crystal; space group; system; functional; remark; highest optical phonon frequency at Γ [cm⁻¹]
ScInAlN3; C2/m; -; GGA-PBEsol; without LO-TO splitting; 661
In2PAs; P-4m2; +2% biaxial strain parallel to (100), zero out-of-plane strain; GFN1-xTB (tight binding); without LO-TO splitting; 306
LaCoPdSi2; I-4m2; -; PET-OMat-S (machine-learned potential); without LO-TO splitting; 341
Hf2Si2SeS; P4mm; [001] axis strained uniaxially by +0.5%; GGA-PBE; without LO-TO splitting; 347